Calculated properties

We ran r²SCAN on B2 LuZn (Pm-3m, cubic) and found that its ρ_calc is 9.63 g/cc, its decomposition energy ΔE_d (compound minus competing phases) is -66 meV/atom, its cohesive energy is 3.28 eV/atom and its density of states at the Fermi energy is 0.63 per eV per atom.